DFT results

formula; space group; functional; result
Sr2WO5; Cmcm, orthorhombic; r²SCAN shifted to the HSE06 gap; "n(0) 1.94; ε_∞ 3.77; n(589 nm) 2.00; long-wavelength refractive-index anisotropy 0.024; optical anisotropy Δn (589 nm) 0.017; V-number 24"
CsKNpF6; P-31c; r²SCAN+U; saturation magnetization 0.16 T
Cu3InTe4; P-4m2; r²SCAN+rVV10; "Cu 3d contribution to N(E_F) in states per eV per Cu atom 0.32; In 5s contribution to N(E_F) in states per eV per In atom 0.029; In 5p contribution to N(E_F) in states per eV per In atom 0.052; Te 5s contribution to N(E_F) in states per eV per Te atom 0.014; Te 5p contribution to N(E_F) in states per eV per Te atom 0.57"
Fr3Ge2Cl7; I4/mmm, tetragonal; r²SCAN+rVV10; volume per atom 32 Å^3/atom
Cs3NaAg2F9; P-3m1, trigonal; r²SCAN shifted to the HSE06 gap; "n(0) 2.59; ε_∞ 6.72; n(589 nm) 2.17; long-wavelength refractive-index anisotropy 0.780; optical anisotropy Δn (589 nm) 3.375; lowest photon energy with direct absorption coefficient α_dir ≥ 1 μm⁻¹ 1.08 eV"
BaLuCuSe3; Cmcm, orthorhombic; r²SCAN+rVV10; formation energy per atom -1.8 eV per atom
Ba5B4TeO14; P4/mnc; r²SCAN; average electron effective mass 1.00 mₑ
Ag3ZnAl4; Immm, orthorhombic; r²SCAN; ρλ product along the least favorable axis 15.0 ×10⁻¹⁶ Ω m²
Li3Al2CrO6; C2/m; r²SCAN+U shifted to the HSE06 gap; "refractive index along c* at a wavelength of 589 nm 1.75; index of refraction along a at a wavelength of 589 nm 1.82; refractive index at 589 nm for light polarized along b 1.82"
Sc6PtSn2; P-62m, hexagonal; r²SCAN; "saturation magnetization 0.20 T; spin polarization at E_F 59 %"
Cu3CoO6; Cmmm, orthorhombic; r²SCAN+U; average interband dielectric loss factor ε″ over the 800–2500 nm band 12
CaYGa6; Pmm2; r²SCAN; "average Bader volume of Ca 13.9 Å³; average Bader volume of Y 17.0 Å³; average Bader volume of Ga 21.2 Å³"